Calculated properties

Formula; System; Theory; Remark; Ligand-uptake reaction energy [eV]
amorphous HfO2 surface with an F coverage of 6.7 nm⁻²; reaction Hf(NMe2)3* + F* + HNMe2(g) → Hf(NMe2)4* + HF(g) at a top Hf atom (originally bonded to 5 F and 1 O), 1.19 nm² supercell; HSE06-D3(BJ)//r2SCAN+rVV10; "not checked against measurements; a state may be metastable; one patch of a glass that a learned potential made; the surface is metastable, as it has a lower form"; 2.24
amorphous Al2O3 surface with an F coverage of 7.2 nm⁻²; reaction Al(NH3)* + NH3(g) → Al(NH3)2* at a top Al atom (originally bonded to 2 O and 2 F), 1.11 nm² supercell; HSE06-D3(BJ)//r2SCAN+rVV10; "not checked against measurements; a state may be metastable; one patch of a glass that a learned potential made; the surface is metastable, as it has a lower form"; -1.22
amorphous-phase AlOF; reaction Al(NH3)* + NH3(g) → Al(NH3)2* at a top Al atom (originally bonded to 4 F and 2 O), with surface reconstruction, 1.39 nm² surface cell; r2SCAN+rVV10; "not checked against measurements; a state may be metastable; one site of one small amorphous model"; -0.28
amorphous-phase HfOF2; reaction Hf(CH3)3* + F* + CH4(g) → Hf(CH3)4* + HF(g) at a top Hf atom (originally bonded to 6 F), 1.39 nm² supercell; r2SCAN+rVV10; "not checked against measurements; one site of one small amorphous model"; 2.61